Calculated properties

Task: estimate the GGA-PBEsol result for a Pb_Sn center in Y₂SnTe₄ (yttrium tin telluride) (No. 2) (substituted fraction x = 1/5).
Answer: substitutional energy -0.23 eV

Q: What does HSE06 hybrid DFT give for an Ir_Rh center in Sc-Rh-Ni compound ScRh₂Ni (No. 123) (substituted fraction x = 1/16) (remark: doubtful: it includes the strain energy of another functional's geometry)?
A: The substitutional energy is 0.12 eV.

Q: What does r2SCAN meta-GGA give for Sb substituting for Se in PbB2Se4 (I422) (1 in 16)?
A: The substitutional energy is 2.37 eV.

Task: estimate the GGA-PBEsol result for Ga substituting for Ge in Mg2GeO4 (Fd-3m) (1 in 8).
Answer: substitutional energy 2.05 eV

Q: What does MACE-MPA-0 (machine-learned potential) give for a N_O center (site 1 of 4) in La₂TaNbO₈ (lanthanum tantalum niobium oxide) (No. 5) (substituted fraction x = 1/16)?
A: The substitutional energy is 4.22 eV.

Task: estimate the r2SCAN meta-GGA result for an Al_Si center (site 10 of 10) in Sn₂Si₅ (tin silicide) (No. 1) (substituted fraction x = 1/20).
Answer: substitutional energy 0.21 eV

Task: estimate the r2SCAN+D3(BJ)-ATM result for S substituting for O in Ru4Cu3O12 (Im-3) (1 in 24) (remark: doubtful: it includes the strain energy of another functional's geometry).
Answer: substitutional energy 2.51 eV

Q: What does r2SCAN meta-GGA give for a S_Se center in La₂RhSe (lanthanum rhodium selenide) (No. 166) (substituted fraction x = 1/7)?
A: The substitutional energy is -0.22 eV.